Computed values

CdCaBaAs$_{2}$ (#36) by r2SCAN+rVV10 -> n-type DOS effective mass 0.52 m₀, electron effective density of states (Nc) at 300 K 9.5e+18 cm^-3, energy separation to the next conduction band 0.18 eV, hole effective mass 0.48 m₀, effective hole mass for density of states calculations 0.65 m₀, effective density of states in the valence band at 300 K 1.3e+19 cm^-3
BiSr$_{2}$F$_{2}$ (#139) by r²SCAN -> n(Bi 6s) per atom summed over filled states 1.9, bismuth 6s band centre (filled states only, Fermi level at zero) -10.35 eV, n(Bi 6p) per atom summed over filled states 4.4, bismuth 6p band centre (filled states only, Fermi level at zero) -1.69 eV, n(F 2p) per atom summed over filled states 5.8, fluorine 2p band centre (filled states only, Fermi level at zero) -6.81 eV
GaAg$_{3}$La (#63) by r²SCAN -> unscreened Drude plasma energy 3.97 eV, smallest principal value of unscreened ħω_p 3.65 eV, lowest plasmon energy 10.07 eV, localised surface plasmon Q factor (−ε$_{1}$/ε$_{2}$) for 633 nm light 0.68, solar energy absorption of an opaque layer 33 %, visible light transmittance of a 10 nm film 38 %
rhombohedral Fe$_{17}$Gd$_{2}$ (#166) by r²SCAN -> average net Bader charge per Gd atom 1.46 e, average net Bader charge per Fe atom -0.17 e
cubic dysprosium sesquioxide by r²SCAN -> E(VB) − E(VB−1) 0.00 eV
Ga$_{9}$CuSc$_{2}$ (#123) by r²SCAN -> abs. cross section per particle volume (small sphere in water, 400–700 nm) 7.9 μm²/μm³, abs. cross section per particle volume (small sphere in water, 700–1350 nm) 2.2 μm²/μm³
Sn$_{3}$Au$_{2}$Ag (#62) by r²SCAN -> n(Sn 5p) per atom summed over filled states 2.6, tin 5p band centre (filled states only, Fermi level at zero) -3.43 eV
Rb5NpF9 (Cmc21) by r2SCAN+U -> n(Rb 4p) per atom summed over filled states 6.0, centre of gravity of the occupied Rb 4p states with respect to the top of the valence band -9.09 eV, n(Np 6d) per atom summed over filled states 1.2, centre of gravity of the occupied Np 6d states with respect to the top of the valence band -4.04 eV, n(Np 5f) per atom summed over filled states 3.6, centre of gravity of the occupied Np 5f states with respect to the top of the valence band -0.84 eV